Simulation summary

According to r2SCAN molecular dynamics, one impact of a neutral 25 eV Ne atom on Cl-Si(100)(2×1) with one Si-Cl bond on each dimer atom (incident along the normal, on a line that passes 1.91 Å from Si 1.2 Å below the top and 0.14 Å from Si 2.5 Å below the top, slab at 0 K) (remark: the slab is thin for this impact; one trajectory, not a mean) has a largest depth attained by Ne along the inward normal from the uppermost host atom (negative above it) of 1.50 angstrom.